An O atom (neighbours Ga at 1.82 Å (which has 4 O), In at 2.07 Å (5 O), In at 2.09 Å (6 O)) in a-InGaO (In:Ga = 1:1) (quenched structure 7, no defects) was studied in LAK ΔSCF on r²SCAN geometries (remark: not checked against measurements; a learned potential made the glass), where its XPS chemical shift ΔE_b of the O 1s level relative to its mean in the defect-free film equals 0.09 eV. An interstitial K atom in rutile GeO2 (P42/mnm, No. 136) was studied in DFT-HSE06 (remark: a lower state may be missing; this method missed its lab check), where its highest stable charge state equals 1 e and its minimum stable charge state equals 0.00 e. Fe on Zn's site in ZnInGaO4 (R3m) (ordered model, charge +1, 5 unpaired electrons, no free-carrier scattering, 1e20 defects/cm³) was studied in r²SCAN + T-matrix and Boltzmann transport (remark: this method missed its lab check on dopants that give free carriers; the defect's scattering is probably a little low; leaves out scattering by the defect's spin or reorientation; the real, disordered material conducts heat much less well), where its mean defect-induced phonon scattering rate at 0.5 THz equals 0.0024 ns⁻¹, its mean defect-induced phonon scattering rate at 1 THz equals 0.050 ns⁻¹, its mean defect-induced phonon scattering rate at 1.5 THz equals 0.42 ns⁻¹ and its mean defect-induced phonon scattering rate at 2 THz equals 1.4 ns⁻¹. Within DFT-PBEsol, the band of the Si-O stretch of O bonded to Ru and Si (one mode per cell) at the reacting site before the step O-H* + O-Ru(C5H5)* → (O)2Ru* + CpH (earlier: RuCp2 binds at O-H and loses Cp as CpH) on amorphous SiO2 with 4.1 OH per nm² (1.5 nm² cell) (remark: one small patch, and a learned potential made the glass) is found to have an average length of the bonds undergoing the stretching vibration of 1.593 Å. Within binary-encounter-Bethe (BEB) theory on G0W0 levels//ωB97X-D3(BJ), gaseous LaH2(NH2) (name: amidodihydridolanthanum) (remark: not checked against measurements) is found to have a total EI cross section (70 eV) of 10.7 Å², a total EI cross section (100 eV) of 10.0 Å², a total EI cross section (200 eV) of 7.57 Å², a total EI cross section (500 eV) of 4.28 Å² and a total EI cross section (1000 eV) of 2.56 Å². Within r²SCAN+rVV10, the reaction BCl3 → BCl2* + Cl* (dissociative adsorption) on bare wurtzite ZnO(10-10) (1.34 nm² cell) (remark: not checked against measurements) is found to have an energy change on reactant adsorption (adsorbed minus separated) of -2.62 eV and a reaction energy ΔE (separated reactants → product) of -3.01 eV. Within DFT-HSE06, a Si atom (bonded to 3 O at 1.62 to 1.66 Å and 1 Si at 2.36 Å; 1.6 Å from the defect's centre; 2.9 Å into the amorphous SiO2 from the interface) at an O vacancy (charge 0; 2.0 Å into the amorphous SiO2 from the interface) in a stack of m-HfO2(001) on a-SiO2 (remark: one small model of the interface) is found to have a Si IAO charge (ground state) of 1.36 e. Be at the Si position in 4H-SiC (4H phase, q = -2, Si lattice site with 4 Si–C distances of 1.89–1.90 Å) was studied in DFT-r2SCAN, where its 4-atom average of the C net atomic charge (Bader) at 1.9 Å from the defect center equals -2.75 e and its 11-atom average of the Si net atomic charge (Bader) at 3.0 Å from the defect center equals 2.73 e. Within harmonic transition-state theory on rev-vdW-DF2, cyclo[CH(SiI)CHCHCHCH](ads) → C5H5(ads) + SiI(ads) over Co/Si-terminated CoSi2 (110) (remark: this method missed its lab check on barriers) is found to have a 200 °C forward rate constant, log10(k/s⁻¹) of 6.9, a 300 °C forward rate constant, log10(k/s⁻¹) of 8.2, a 400 °C forward rate constant, log10(k/s⁻¹) of 9.1 and a log10 of the reverse rate coefficient in s⁻¹ per surface site at 300 °C, for unit coverages of the reacting species of 4.4. Ca at the Ga position adjacent to Cl at the O position in β-Ga2O3 (C2/m, No. 12) (charge +2, spin 1, on the Ga site with 4 O at a mean 1.84 Å and the O site with 3 Ga at a mean 1.91 Å, about C1 symmetry, nucleus: O with 2 Ga at 1.85 to 1.90 Å and 1 Ca at 2.15 Å, 3.83 Å from the atom with the most spin) was studied in DFT-HSE06, where its principal component of A(¹⁷O) with the smallest absolute value equals -5.75 MHz, its intermediate-magnitude principal value of the ¹⁷O hyperfine tensor equals -6.08 MHz, its ¹⁷O A-tensor eigenvalue of largest magnitude equals -113 MHz and its core correction A_1c to the ¹⁷O Fermi-contact hyperfine coupling equals 30.0 MHz. C at the N position adjacent to Mg at the B position in h-BN (P63/mmc, No. 194) (at the measured lattice, charge +1, spin 1/2, about Cs symmetry, nucleus: N with 2 B at 1.44 Å and 1 Mg at 2.01 Å, with the most spin, mean of 2 alike) was studied in r²SCAN on HSE06 geometries, where its ¹⁴N nuclear quadrupole coupling constant equals 2.43 MHz and its Voronoi atomic spin population ρ equals 0.458 electrons. Within HSE06 ΔSCF, an Al atom (bonded to 3 O at 1.74 to 1.89 Å and 1 Al at 2.67 Å; 1.4 Å from the defect's centre; at the interface) at an O vacancy (charge 0; 0.5 Å into the amorphous Al2O3 from the interface) in a stack of amorphous Al2O3 on amorphous SiO2 (remark: atoms' shifts narrowly missed their lab check; one small model of the interface; the frozen core made Al's shifts 12% off in test molecules) is found to have an Al 2p BE shift (reference: mean peak position inside the amorphous Al2O3, defect absent) of -0.52 eV. the aqueous conversion of [MoO3(C6H5O3)(OH)]²⁻ (octahedral, singlet, ligand bound by 1 carbonyl O and 1 phenolic O) to [MoO3(C6H5O3)(OH)(H2O)]²⁻ (octahedral, singlet, ligand bound by 1 phenolic O) (balanced by liquid water; ligand, in any protonation state: maltolate) was studied in ωB97M-V/SMD//B3LYP-D4 with 12 explicit outer waters and a learned potential's vibrations (remark: not checked against measurements; unsure by about 10 kJ/mol), where its change in standard Gibbs free energy at 25 °C equals 26.0 kJ/mol. Vacancy-mediated migration of Zr in NbN (P-6m2, No. 187) (substitutional on the Nb site, paired with V_Nb) was studied in DFT-r2SCAN, where its QTAIM charge of Zr in the ground-state configuration equals 1.92 e, its Zr magnetic moment in the lowest-energy configuration equals 0 μ_B, its relaxation volume Ω_rel of the lowest-energy state equals -2.2 Å3, its d_min(Zr-N) in the lowest-energy configuration equals 2.22 Å and its d_min(Zr-Nb) in the lowest-energy configuration equals 2.88 Å. Al3V (I4/mmm, No. 139) (D022 structure, shear on the (001) plane in the [010] direction, remaining stresses relaxed to zero) was studied in DFT-r2SCAN, where its strain energy at 21% shear strain equals 197.5 meV atom⁻¹. Within BEEF-vdW on rev-vdW-DF2 geometries, an ordered monolayer of the carboxylic acid C7H6O2 (R-COOH → RCOO* + ½ H2, R = phenyl) on bare Al(111) (remark: this kind of calculation missed its lab check) is found to have a surface density that minimises the energy per adsorbed molecule (3.63, 4.15 and 4.84 compared) of 4.15 molecules/nm².